At the r2SCAN+DMFT at 600 K with a fixed double counting, paramagnetic, from the conductivity under 0.5 eV level, tetragonal FeGa intermetallic (P4/mmm) shows a plasma energy of the conductivity under 0.5 eV by DMFT of 3.83 eV.
According to r2SCAN+DMFT at 600 K with a fixed double counting, paramagnetic, from the conductivity under 0.5 eV, hexagonal ThCo₂Ga₃ intermetallic (P6/mmm) (double counting: fixed, kelvin: 600, wavelength: 633) has a plasma energy of the conductivity under 0.5 eV by DMFT of 4.01 eV.
According to r2SCAN+DMFT at 600 K with a fixed double counting, paramagnetic, from the conductivity under 0.5 eV, tetragonal MnAu intermetallic (P4/mmm) (double counting: fixed, kelvin: 600, wavelength: 633) has a plasma energy of the conductivity under 0.5 eV by DMFT of 4.42 eV.
According to r2SCAN+DMFT at 600 K with a fixed double counting, paramagnetic, from the conductivity under 0.5 eV, MnFeGa (P4/mmm) (double counting: fixed, bands: r2scan, kelvin: 600, wavelength: 5000) has a plasma energy of the conductivity under 0.5 eV by DMFT of 4.01 eV.
According to r2SCAN+DMFT at 600 K with a fixed double counting, paramagnetic, from the conductivity under 0.5 eV, tetragonal holmium iron boride (HoFe₂B₂) (I4/mmm) has a plasma energy of the conductivity under 0.5 eV by DMFT of 4.09 eV.
At the r2SCAN+DMFT at 600 K with no U on the anions and a fixed double counting, paramagnetic, from the conductivity under 0.5 eV level, half-Heusler MgNiSb (F-43m) (double counting: fixed, kelvin: 600, wavelength: 555) shows a plasma energy of the conductivity under 0.5 eV by DMFT of 5.45 eV.
According to r2SCAN+DMFT at 600 K with a fixed double counting, paramagnetic, from the conductivity under 0.5 eV, tetragonal Zr₂Co₂In intermetallic (P4/mbm) has a plasma energy of the conductivity under 0.5 eV by DMFT of 4.47 eV.